Calculated properties

crystal; symmetry; case; method; result
LaFe4P12; Im-3; +0.75% biaxial strain in the (001) plane; MACE-MPA-0 (machine-learned potential); "total energy per atom referenced to zero strain 1.925 meV/atom; average in-plane normal stress (+ tensile, − compressive) 2.875 GPa"
MgZnSe2; P3m1; +2.4% biaxial strain in the (0001) plane; PET-OMAD-S (machine-learned potential); "total energy per atom referenced to zero strain 7.688 meV/atom; average in-plane normal stress (+ tensile, − compressive) 2.023 GPa"
MgCdTe2; P-4m2; -1.2% uniaxial strain along [001]; PBE+D3(BJ); "total energy per atom referenced to zero strain 0.315 meV/atom; axial stress under uniaxial loading (tensile positive) -0.231 GPa"
rhombohedral ScGeSbTe₄; R3m; +2% (0001) biaxial strain; r²SCAN+rVV10; "total energy per atom referenced to zero strain 5.554 meV/atom; average in-plane normal stress (+ tensile, − compressive) 1.462 GPa"
trigonal Ti₄Al₂CN; P3̄m1; -1.5% (0001) biaxial strain; SevenNet-0 (machine-learned potential); "total energy per atom referenced to zero strain 4.686 meV/atom; average in-plane normal stress (+ tensile, − compressive) -3.726 GPa"
tetradymite-type Sb₂SeTe₂; R3̄m; uniaxial strain ε = +1.5% along [112̄0]; PBE+D3(BJ); "total energy per atom referenced to zero strain 1.192 meV/atom; axial stress under uniaxial loading (tensile positive) 0.859 GPa"
BAl3As4; Amm2; +1.5% biaxial strain in the (100) plane; DFT (PBEsol); "total energy per atom referenced to zero strain 5.052 meV/atom; average in-plane normal stress (+ tensile, − compressive) 2.601 GPa"
cubic Zr₃VC₄; Pm3̄m; -1% (110) biaxial strain; PET-OMat-S (machine-learned potential); "total energy per atom referenced to zero strain 3.815 meV/atom; average in-plane normal stress (+ tensile, − compressive) -5.100 GPa"